When NaAgSnSe3 [P21/m] is calculated with r2SCAN+rVV10, the mean Bader basin volume (Na) is 9.5 Å³, the mean Bader basin volume (Ag) is 21.7 Å³, the mean Bader basin volume (Sn) is 17.4 Å³ and the mean Bader basin volume (Se) is 33.6 Å³.

We ran r2SCAN meta-GGA on YPtCu [#63] and found that its interband ε2 (3 eV) is 12 and its interband ε2 (5 eV) is 6.7.

When Sc₂PtAg [#123] is calculated with r2SCAN meta-GGA, the states at Fermi level with spin-orbit coupling is 0.60 per eV per atom.

When NaV₃O₇ [#5] is calculated with r2SCAN+U, the nearest neighbours (V–O) is 1.68 Å and the nearest neighbours (Na–O) is 2.27 Å.